Simulation summary

Compound	System	Functional	Wiberg bond order from Sb to the ligand's alcohol O	Ligand carboxyl O–Sb Wiberg bond order	Sb-OH bond order (Wiberg)	Wiberg bond index for Sb–O(aqua)
[Sb(C4H4O6)(OH)(H2O)](aq)	seesaw, singlet, ligand bound by 1 alcohol O and 1 carboxyl O, protonated at alcohol O and carboxyl O; ligand, in any protonation state: L-tartrate	ωB97M-V/SMD//B3LYP-D4 with no outer waters	0.62	0.52	0.69	0.20